Calculated properties

With rev-vdW-DF2, we obtain for In substituting for Hg in Ba2Hg (I4/mmm) (1 in 9) a mean density of states in a window of roughly ±0.4 eV centred on E_F of 0.921 states/eV per atom.

Calculations on AgCu5 (P4/mmm, #123) with r2SCAN+D4 yield a mean density of states in a window of roughly ±0.4 eV centred on E_F of 0.279 states/eV per atom.

Calculations on a neutral Mg-on-Ag antisite in MgAgSn (F-43m) (24-atom cell) with LDA yield a mean density of states in a window of roughly ±0.4 eV centred on E_F of 0.338 states/eV per atom.

With HSE06, we obtain for ZrCo4Pd (F-43m) a mean density of states in a window of roughly ±0.4 eV centred on E_F of 0.462 states/eV per atom, a spin polarization around the Fermi energy of -23.11 % and a maximum local spin moment of 1.908 μ_B.

Calculations on Pd2Au5Ag (Pbam, #55) with HSE06 yield a mean density of states in a window of roughly ±0.4 eV centred on E_F of 0.237 states/eV per atom.

With HISS, we obtain for aluminum incorporated on the tin sublattice (site 1 of 2) in CaRu4Sn6 (I-42m, #121) (site fraction 1/18) a mean density of states in a window of roughly ±0.4 eV centred on E_F of 0.427 states/eV per atom.

With GAM, we obtain for the neutral sulfur vacancy (site 7 of 7) in Nb3MoS7Se (R3m, #160) (36-atom simulation cell) a mean density of states in a window of roughly ±0.4 eV centred on E_F of 0.513 states/eV per atom.

Calculations on Tl substituting for Al in Sr2Pd4Zn3Al (P-4m2) (1 in 4) with HSE06 yield a mean density of states in a window of roughly ±0.4 eV centred on E_F of 0.344 states/eV per atom.